Computed values

clean Rh(111) surface, surface Rh atom (bonded to 12 Rh; 2.2 Å below the surface's top heavy atom; one of 16 alike)
functional: r2SCAN ΔSCF on r2SCAN+rVV10 geometries
Rh 3d5/2 binding energy (referenced to the Fermi level, calibrated to one measured line): 307.41 eV
Rh 3d5/2 binding energy shift relative to the substrate peak: 0.19 eV
Rh 3d5/2 CLS in the initial-state approximation, relative to the substrate peak: 0.15 eV
relaxation contribution to the Rh 3d5/2 chemical shift with respect to the substrate peak: 0.04 eV

extra Sb atom in porous OSG (SiCOH) with CH3:Si = 2:3, ensemble mean over amorphous models, lowest-energy site in each
functional: PBEsol on r2SCAN geometries
remark: not checked against measurements; the glass is a bond-switching model
trap level Et − Ev (+2/+1): 0.04 eV
trap level Et − Ev (+1/0): 2.30 eV
trap level Et − Ev (0/-1): 4.23 eV

the second intermediate in the aqueous cleavage of the Si-O bond of SiF3-OSi(CH3)3 (a cluster model of a silylated oxide or low-k film) by acid hydrolysis with H3O⁺, 3 further explicit waters, etchant at 1 mol/L, associative path; at this point: adduct
functional: ωB97M-V/SMD//B3LYP-D4
Wiberg bond order between the central Si and the leaving O: 0.65
IAO atomic charge at the Si centre: 2.01 e
IAO partial charge of the leaving oxygen atom: -0.96 e

a-InGaZnO (In:Ga:Zn = 1:1:4), Zn atom (bonded to 5 O; 3.22 Å from the defect) at an O vacancy holding one H (charge -1; as H on metal; the missing O was bonded to 2 Ga and 1 Zn; nearest metals Ga at 1.8 Å, Zn at 1.9 Å, Ga at 2.7 Å, Ga at 3.1 Å and Ga at 3.4 Å)
functional: DFT (r2SCAN)
remark: not checked against measurements; a learned potential made the glass; it may ionize in a larger cell; metals trap two of the electrons, and in HSE06 such forms are almost never as stable as charge +1; without the cell's charged background, about 0.2 eV higher per unit of positive charge; with the core hole its sign may differ
initial-state ΔBE(Zn 1s) vs. the Zn mean in the defect-free film: -0.43 eV
Zn 1s binding energy shift in the initial-state approximation, relative to the same atom without the defect: 0.02 eV

formation of 2 H* from H2* on Ir(111) carrying 2.5 EtCp groups/nm², 1.61 nm² surface supercell
functional: harmonic transition-state theory on rev-vdW-DF2
remark: this method missed its lab check on clean surfaces' barriers; it may split as it lands; the saddle is mainly another motion than the bond's breaking
log10 of the forward rate constant in s⁻¹ at 200 °C: 7.5
log10 of the forward rate constant in s⁻¹ at 300 °C: 8.3
log10 of the forward rate constant in s⁻¹ at 400 °C: 8.8

clean Ru(0001) surface, reaction Ru(tmm)(CO)3 → Ru(tmm)(CO)2* + CO* (Ru(tmm)(CO)3 = tricarbonyl(trimethylenemethane)ruthenium) at a full inhibitor layer of pyridine (bound by pyridine → pyridine*; 2.5 per nm²), 1.57 nm² surface unit cell
functional: r2SCAN+rVV10
remark: not checked against measurements; the inhibitors move aside, over an unknown barrier; the top may be a constrained point on the way into the layer
transition-state energy referenced to the reactants at infinite separation: 0.65 eV
inhibitor-induced shift in transition-state energy (inhibited minus uninhibited surface, each at its best site): 4.59 eV

H2O adsorbed on fluorinated anatase TiO2(101), with 5.2 terminal F and 5.2 bridging F per nm², coverage 0.86 per nm², intact
functional: r2SCAN+rVV10
shortest adsorbate–surface O–Ti distance: 2.25 angstrom
shortest H···F hydrogen-bond distance (adsorbate O-H donor): 1.86 angstrom
largest O-H bond length change, adsorbed minus free molecule: 0.013 angstrom

thermal ALD of Al3Ta on Al-terminated Al3Ta(110) using Ta(N(CH3)2)5 followed by AlH(CH3)2, doses: 10 Pa for 2 s then 100 Pa for 10 s, with 5 s purges
functional: a mean-field microkinetic model on rev-vdW-DF2 (worse than guessing on published processes)
remark: this model missed its lab check; the model has no sink for the precursor's carbon, so any that stays limits growth; the cycles deposit an excess of the co-reactant's metal, with solid Al4C3 favoured; the co-reactant alone keeps depositing its own metal
net Al atom uptake per ALD cycle at 200 °C: 3.9 atoms/nm²
net Ta atom uptake per ALD cycle at 200 °C: 0.011 atoms/nm²

gas-phase reaction Mn(CO)4 → Mn(CO)3 + CO
functional: r2SCAN-D4//PBE0-D3(BJ)
remark: this method missed its lab check; the functionals disagree widely; a ground state's spin is unsure
bond dissociation enthalpy (BDE) at 298 K: 165.5 kJ/mol

a-InGaZnO (In:Ga:Zn = 1:1:2), O atom (bonded to 1 In and 3 Zn; 2.71 Å from the defect) at an O vacancy holding one H (charge -1; as H on metal; the missing O was bonded to 1 In, 1 Ga and 2 Zn; nearest metals Zn at 2.0 Å, Ga at 2.0 Å, In at 2.1 Å, Zn at 2.3 Å and Zn at 3.4 Å)
functional: DFT (r2SCAN)
remark: not checked against measurements; a learned potential made the glass; it may ionize in a larger cell; metals trap two of the electrons, and in HSE06 such forms are almost never as stable as charge +1; without the cell's charged background, about 0.2 eV higher per unit of positive charge; with the core hole its sign may differ
initial-state ΔBE(O 1s) vs. the O mean in the defect-free film: -0.24 eV
O 1s binding energy shift in the initial-state approximation, relative to the same atom without the defect: -0.06 eV

gaseous TaF4(thf), name: tetrafluoro(tetrahydrofuran)tantalum
functional: ωB97M-V//ωB97X-D3(BJ)
remark: not checked against measurements
AEA (anion consists of loosely bound fragments): 1.30 eV

amorphous In-Ga oxide (In:Ga = 1:5), O atom (bonded to 3 Ga; 3.12 Å from the defect) at an O vacancy (charge 0; the missing O was bonded to 3 Ga; nearest metals Ga at 1.5 Å, Ga at 1.6 Å, Ga at 2.2 Å, Ga at 3.5 Å and Ga at 3.9 Å)
functional: LAK on r2SCAN geometries
remark: such values missed their lab check; a learned potential made the glass
C_Q (e²qQ/h) of ¹⁷O: 4.17 MHz